First-principles data

Formula & Case & Theory & Result \\
\hline
gaseous CrO2 & name: chromium dioxide & ωB97X-D3(BJ) & Cr(center)–O(ligand) distance 1.582 Å; ∠O–Cr–O 134 ° \\
gaseous Cr(acac)3 & acac: acetylacetonato & PBE0-D3(BJ) & d(Cr-O), centre to ligand 1.967 Å; IAO atomic charge at the Cr center 1.51 e; QTAIM charge on the central Cr 1.96 e \\
gaseous Cr(hfac)3 & hfac: hexafluoroacetylacetonato & PBE0-D3(BJ) & d(Cr-O), centre to ligand 1.969 Å; IAO atomic charge at the Cr center 1.52 e; QTAIM charge on the central Cr 1.97 e \\
gaseous CrO2Br & name: bromodioxochromium & ωB97X-D3(BJ) & Cr(center)–O(ligand) distance 1.550 Å; internuclear separation R(Cr–Br) 2.265 Å; Br–Cr–O valence angle 121 °; ∠O–Cr–O 116 ° \\